Simulation summary

Na2NiO2 (Cmc21) / r²SCAN+rVV10 / bulk modulus B 85 GPa
ThCuAl (P-62m, hexagonal) / r²SCAN / bulk modulus B 94 GPa
MoRuP (Pnma) / r²SCAN / bulk modulus B 277 GPa
Hf2TaB6 (P6/mmm, hexagonal) / PBE / bulk modulus B 267 GPa
sodium bismuth fluoride (P3, trigonal) / r²SCAN+rVV10 / bulk modulus B 77 GPa
Pt2BiSb (P-6m2, hexagonal) / r²SCAN / bulk modulus B 127 GPa
NaF2 (P-1, triclinic) / r²SCAN+rVV10 / bulk modulus B 26 GPa
EuLu2ZnAl2 (I4/mmm, tetragonal) / r²SCAN / bulk modulus B 56 GPa
ZrBeB (P-6m2), no spin / r²SCAN / bulk modulus B 175 GPa
Ni6Cd2CN (P4/mmm, tetragonal) / r²SCAN / bulk modulus B 203 GPa
PrFe3CoSi4 (I4/mmm, tetragonal) / r²SCAN / bulk modulus B 168 GPa
defect pyrochlore TlTaO3 / r²SCAN / bulk modulus B 149 GPa